{"formula": "ordered In₀.₂Ga₀.₈As₀.₂Sb₀.₈", "sg": "Cm", "case": "neutral antisite As on the Sb sublattice (site 3 of 4), 30 atoms per supercell, pure elements as reference", "xc": "SCAN+rVV10", "remark": "doubtful: it includes the strain energy of another functional's geometry", "formation enthalpy [eV]": -0.2}
{"formula": "Ni2 Y1 Zn4", "sg": "P4₂/mnm", "xc": "r²SCAN", "a [angstrom]": 7.189, "c lattice constant [angstrom]": 4.050, "volumetric mass density [g/cm³]": 7.423, "⟨dNN⟩ [angstrom]": 2.501, "minimum interatomic distance [angstrom]": 2.447}
{"formula": "Au8 Ti1", "sg": "I4/mmm", "case": "Pt at the Au position (next to 11 Au and 1 Ti), 1 out of 24", "xc": "r²SCAN+SOC", "remark": "doubtful: it includes the strain energy of another functional's geometry", "substitutional energy [eV]": -0.2}
{"formula": "Ge2 Mo2 Ru3 Si3", "sg": "P2/m", "case": "neutral Ge vacancy defect, 30 atoms per supercell, pure elements as reference", "xc": "PET-MAD-S 1.6 (machine-learned potential)", "formation enthalpy [eV]": 1.6}
{"formula": "Hf1 O4 Sn1", "sg": "I4̄m2", "case": "neutral Sn vacancy defect, periodic cell with 30 atoms", "xc": "HSE", "remark": "doubtful", "calculated largest spacing between adjacent energy levels near the Fermi level [eV]": 2.423}
{"formula": "GaAlNAs", "sg": "Pmn21", "case": "(100) surface, 5.2 Å film", "xc": "mBEEF", "remark": "doubtful: it includes the strain energy of another functional's geometry", "specific surface energy [J/m²]": 0.8}
{"formula": "face-centered cubic Pt", "xc": "EAM (force field)", "longitudinal wave velocity of the polycrystalline aggregate [km s⁻¹]": 3.776, "shear sound speed (polycrystalline) [km s⁻¹]": 1.444, "Debye temperature from elastic constants [K]": 194.7, "measured": "longitudinal speed of sound = 3900 m/s (298 K), transverse speed of sound = 1.713 km/s (298 K, quasi-isotropic), Debye temperature = 240 K (fcc)"}
{"formula": "Nb3Au2", "case": "(110) film, about 10 Å thick, with Ti for the outermost Nb", "xc": "r²SCAN", "remark": "doubtful", "vacuum work function [eV]": 4.3}
{"formula": "VCo3", "sg": "Pm-3m", "case": "(111) surface, 8.0 Å film", "xc": "GGA-PBEsol", "remark": "doubtful", "⟨dNN⟩ [angstrom]": 2.364, "extent of the slab's atomic coordinates along the surface normal [angstrom]": 6.003, "minimum interatomic distance [angstrom]": 2.363}
{"formula": "La2Pd6Al", "sg": "P-3m1", "case": "(10-10) surface, 5.0 Å film", "xc": "r²SCAN", "density of states N(E) averaged over approximately EF ± 0.2 eV [states/eV per atom]": 0.446}
{"formula": "La2MnPt3As4", "sg": "P-4m2", "case": "neutral Pt vacancy (4-fold site), 30-atom cell, from the pure elements", "xc": "HSE", "remark": "not the ground state; doubtful: it includes the strain energy of another functional's geometry", "formation enthalpy [eV]": 1.6}
{"formula": "As1 Bi1 Cl2 Te2", "sg": "Cm", "xc": "PET-MAD-S 1.6+D3(BJ) (machine-learned potential)", "atomic volume [Å³/atom]": 30}